Calculated properties

DFT (r2SCAN) run on monoclinic Sr₆Sc₂Al₄O₁₅ (space group C2, monoclinic) (remark: signs depend on the cell's orientation) finished: ions' part of the Pockels coefficient (r22) = 1.67 pm/V, ions' part of the Pockels coefficient (r12) = 0.50 pm/V, ions' part of the Pockels coefficient (r41) = 0.44 pm/V, ions' part of the Pockels coefficient (r61) = -0.52 pm/V, ions' part of the Pockels coefficient (r52) = 0.21 pm/V, ions' part of the Pockels coefficient (r63) = -0.22 pm/V
r2SCAN and r2SCAN+rVV10 run on monoclinic Sn₂Te₅ (space group C2/m, monoclinic) finished: highest polar longitudinal frequency = 176 cm-1
DFT (r2SCAN) run on tetragonal HgBeS₂ (space group I-42d, tetragonal) finished: rms displacement along one axis at 0 K (Hg) = 0.042 Å, rms displacement along one axis at 0 K (Be) = 0.069 Å, rms displacement along one axis at 0 K (S) = 0.049 Å
HSE06 with spin–orbit coupling run on MgAsS3 (space group C2/m), holes finished: highest power factor over relaxation time (300 K) = 28 ×10¹⁰ W/(m K² s), highest power factor over relaxation time (600 K) = 43 ×10¹⁰ W/(m K² s), highest power factor over relaxation time (900 K) = 47 ×10¹⁰ W/(m K² s)